Calculated properties

1. Pt3Ir(100) surface (space group P4/nmm), 8.2 Å film: HSEsol (remark: doubtful: it includes the strain energy of another functional's geometry) surface formation energy 2.67 J m-2
2. Fr3As (space group P63/mmc), (0001) surface, 17.0 Å film: PET-MAD-S 1.6 (machine-learned potential) surface formation energy 0.17 J m-2
3. lead iron tantalate(100) surface (space group I4/m), 8.4 Å film: rMS-RPBEl (remark: not the ground state; doubtful: it includes the strain energy of another functional's geometry) surface formation energy 0.74 J m-2
4. YB(100) surface (space group Cmcm), 7.0 Å film: HISS (remark: doubtful: it includes the strain energy of another functional's geometry) surface formation energy 1.74 J m-2
5. niobium metal(001) surface (space group Cccm), 7.2 Å film: DFT-PBEsol surface formation energy 2.12 J m-2 [measured: Nb (Im-3m): mean surface energy 2.1 J/m² (high temperature, near melting point)]
6. Al3NiSc3Si2(10-10) surface (space group P-62m), 17.0 Å film: DFT-r2SCAN surface formation energy 1.43 J m-2
7. SnAuU(11-20) surface (space group P6_3/mmc), 10.0 Å film: PET-OMat-S (machine-learned potential) surface formation energy 0.79 J m-2
8. CoTiAs(010) surface (space group Pnma), 3.7 Å film: DFT-PBEsol surface formation energy 2.08 J m-2
9. HfNbWC3 (space group P3m1), (11-20) surface, 4.7 Å film: DFT-HSE06 (remark: doubtful: it includes the strain energy of another functional's geometry) surface formation energy 3.34 J m-2
10. Al3CuPd2La3(10-10) surface (space group P-62m), 12.5 Å film: DFT-PBEsol surface formation energy 1.24 J m-2
11. InNi2Pu2(100) surface (space group P4/mbm), 3.5 Å film: DFT-HSE06 (remark: not the ground state; doubtful: it includes the strain energy of another functional's geometry) surface formation energy 1.04 J m-2
12. indium bismuthide(101) surface (space group P4/nmm), 3.5 Å film: DFT-PBEsol surface formation energy 0.44 J m-2
13. PdCoGe2Si2(11-20) surface (space group R3m), 7.9 Å film: HSEsol (remark: doubtful: it includes the strain energy of another functional's geometry) surface formation energy 1.40 J m-2
14. AlTi2C(11-20) surface (space group R3m), 6.1 Å film: PET-OMat-S (machine-learned potential) surface formation energy 2.22 J m-2
15. SnMg7(100) surface (space group I4/mmm), 6.7 Å film: MACE-MPA-0 (machine-learned potential) surface formation energy 0.64 J m-2
16. Bi2Mn2Ba(101) surface (space group I4/mmm), 8.6 Å film: DFT-r2SCAN (remark: not the ground state; doubtful) surface formation energy 0.53 J m-2
17. GaIrSrBa(11-20) surface (space group R3m), 8.7 Å film: MS1 (remark: doubtful: it includes the strain energy of another functional's geometry) surface formation energy 0.58 J m-2
18. Co5Ir2(11-20) surface (space group R-3m), 3.9 Å film: optB88-vdW (remark: doubtful: it includes the strain energy of another functional's geometry) surface formation energy 2.91 J m-2
19. Ca2GeS4(001) surface (space group Fddd), 11.3 Å film: SevenNet-l3i5 (machine-learned potential) surface formation energy 0.37 J m-2
20. PtAu (space group P63/mmc), (10-10) surface, 14.5 Å film: PET-OMAD-S (machine-learned potential) surface formation energy 1.17 J m-2
21. InMg6Ba2(100) surface (space group C2/m), 15.9 Å film: DFT-HSE06 (remark: doubtful: it includes the strain energy of another functional's geometry) surface formation energy 0.46 J m-2
22. Al3Ga2P3Sb2(100) surface (space group Imm2), 8.1 Å film: DFT-HSE06 surface formation energy 0.68 J m-2
23. AlB3As4(11-20) surface (space group R3m), 3.5 Å film: r2SCAN+SOC (remark: doubtful: it includes the strain energy of another functional's geometry) surface formation energy 0.68 J m-2
24. Pd5Se(010) surface (space group C2/m), 6.5 Å film: vdW-DF2 (remark: doubtful: it includes the strain energy of another functional's geometry) surface formation energy 0.63 J m-2
25. Mn3Sr2As2O2(100) surface (space group I4/mmm), 7.8 Å film: vdW-DF (remark: doubtful: it includes the strain energy of another functional's geometry) surface formation energy 1.01 J m-2
26. AlZnNi4Zr2(10-10) surface (space group P-3m1), 7.0 Å film: DFT (LDA) (remark: doubtful: it includes the strain energy of another functional's geometry) surface formation energy 2.68 J m-2
27. Co3Nb2Ge(10-10) surface (space group P6_3/mmc), 4.2 Å film: DFT-PBEsol surface formation energy 3.05 J m-2
28. ZnPt2ScSr(100) surface (space group I-4m2), 6.3 Å film: DFT-PBEsol surface formation energy 1.16 J m-2
29. Rh5Si3(010) surface (space group Pbam), 15.2 Å film: MACE-MPA-0 (machine-learned potential) surface formation energy 1.99 J m-2
30. AlY6Te2(10-10) surface (space group P-62m), 7.1 Å film: DFT-PBEsol surface formation energy 0.83 J m-2
31. CoFe3Mn(010) surface (space group Imm2), 5.2 Å film: DFT-PBEsol surface formation energy 3.48 J m-2
32. monoclinic cesium tin trichloride(001) surface, 15.3 Å film: PET-MAD-S 1.6+D3(BJ) (machine-learned potential) surface formation energy 0.14 J m-2